formula; symmetry; system; functional; remark; result
Ba1 O4 Sn1 Sr1; Cmcm; -; hybrid DFT (HSE06); -; lowest optical-branch frequency at the BZ center (negative for an imaginary mode) -66.34 cm⁻¹
Ag1 Cs1 Si2; P4_2/mmc; -; AM05; doubtful: it relaxed to a cell whose proportions differ from the given one's by over 8%; volume 53 A^3/atom
Bi3FeO; Pm-3m; -; DFT (r2SCAN); not the ground state; volume 23 A^3/atom
ordered Ga0.25In0.5Al0.25N; Cmmm; -; DFT (PBEsol); -; calculated lowest direct band-gap energy E_dir 0.691 eV
Ca1 Ga1 Ni1 Sr1; R3m; -; SevenNet-l3i5 (machine-learned potential); without LO-TO splitting; highest-frequency Γ mode without LO–TO splitting 221 cm⁻¹
ordered AlP0.25As0.5Sb0.25; I-42m; under uniaxial strain of +3% in the [100] direction; GFN1-xTB (tight binding); without LO-TO splitting; highest-frequency Γ mode without LO–TO splitting 408 cm⁻¹
TiWCu; P4/nmm; +2.4% biaxial strain in the (110) plane; hybrid DFT (HSE06); -; D(E) averaged from about 0.2 eV below to about 0.2 eV above EF 0.406 states/eV per atom
Cu5 In1; C2/m; (001) plane strained biaxially by -1.5%; hybrid DFT (HSE06); -; calculated bandgap 0.0 eV